DFT results

We ran r²SCAN+D3(BJ) on C14H14N4O6 [P-1] (pressure: 6 GPa) (remark: without LO-TO splitting) and found that its highest zone-center phonon frequency is 3448 cm⁻¹.
When ZrNi2Si [P63/mmc] is calculated with SevenNet-l3i5 (machine-learned potential) (remark: without LO-TO splitting), the highest zone-center phonon frequency is 352 cm⁻¹.
When Ta2BaS6 [C2/m] is calculated with PET-OMat-S (machine-learned potential) (remark: without LO-TO splitting), the highest zone-center phonon frequency is 421 cm⁻¹.
We ran GGA-PBEsol on Al3Ni2RhHf3 [P-62m] (remark: without LO-TO splitting) and found that its highest zone-center phonon frequency is 357 cm⁻¹.
When ZrSc2MgO6 [R3] is calculated with GGA-PBEsol (remark: without LO-TO splitting), the highest zone-center phonon frequency is 654 cm⁻¹.
When NbMoCo [P3m1] is calculated with MACE-MPA-0 (machine-learned potential) (remark: without LO-TO splitting), the highest zone-center phonon frequency is 207 cm⁻¹.
We ran MACE-MPA-0 (machine-learned potential) on La3TiAl2O9 [P-3m1] (remark: without LO-TO splitting) and found that its highest zone-center phonon frequency is 738 cm⁻¹.
We ran PET-OMat-S (machine-learned potential) on NiUSb2 [P4/nmm] (remark: not the ground state; without LO-TO splitting) and found that its highest zone-center phonon frequency is 194 cm⁻¹.
When PtNiRu2Si2 [P4/mmm] is calculated with optB86b-vdW (remark: without LO-TO splitting), the highest zone-center phonon frequency is 352 cm⁻¹.
We ran r²SCAN on hafnium oxysulfide [P213] (uniaxial ε_[001] = +3%, ε⊥ = 0) (remark: without LO-TO splitting) and found that its highest zone-center phonon frequency is 581 cm⁻¹.
We ran MACE-MPA-0 (machine-learned potential) on Au2Ca4O [P21/m] (remark: without LO-TO splitting) and found that its highest zone-center phonon frequency is 395 cm⁻¹.
When Al3N2As [R32] is calculated with rVV10 (remark: without LO-TO splitting), the highest zone-center phonon frequency is 866 cm⁻¹.
We ran r²SCAN on Si [C2/m] (remark: without LO-TO splitting) and found that its highest zone-center phonon frequency is 543 cm⁻¹. As measured, Si (Fd-3m) has a highest zone-centre phonon of 520 cm⁻¹ (Raman scattering).
When Al2Ni2RhCu [Amm2] is calculated with MACE-MPA-0 (machine-learned potential) (remark: without LO-TO splitting), the highest zone-center phonon frequency is 309 cm⁻¹.
We ran SevenNet-0 (machine-learned potential) on ZrC12 [Fm-3m] (at the lattice parameters of ZrB12) (remark: without LO-TO splitting) and found that its highest zone-center phonon frequency is 1003 cm⁻¹.
We ran r²SCAN+D3(BJ) on C10H12N2 [P-1] (remark: without LO-TO splitting) and found that its highest zone-center phonon frequency is 3268 cm⁻¹.
When GaIn6As7 [R3] is calculated with SevenNet-l3i5+D3(BJ) (machine-learned potential) (remark: without LO-TO splitting), the highest zone-center phonon frequency is 221 cm⁻¹.
When CrIr2Ge [Fm-3m] is calculated with r²SCAN (remark: without LO-TO splitting), the highest zone-center phonon frequency is 256 cm⁻¹.
We ran PET-OMat-S (machine-learned potential) on Sr5CaHg4 [P4/mmm] (remark: without LO-TO splitting) and found that its highest zone-center phonon frequency is 121 cm⁻¹.
When In3Ga4BSb8 [P3m1] is calculated with PET-OMAD-S (machine-learned potential) (remark: without LO-TO splitting), the highest zone-center phonon frequency is 508 cm⁻¹.
We ran PET-OMat-S (machine-learned potential) on PdNiSr2Te4 [C2/m] (remark: without LO-TO splitting) and found that its highest zone-center phonon frequency is 230 cm⁻¹.
When Pb5Cu4Y2 [I4/mmm] is calculated with PET-OMAD-S (machine-learned potential) (remark: without LO-TO splitting), the highest zone-center phonon frequency is 183 cm⁻¹.
When PbSnGePAs [P1] is calculated with HSE (remark: without LO-TO splitting), the highest zone-center phonon frequency is 311 cm⁻¹.
When Mn2LaBaS5 [P4/mmm] is calculated with MACE-MPA-0 (machine-learned potential) (remark: without LO-TO splitting), the highest zone-center phonon frequency is 311 cm⁻¹.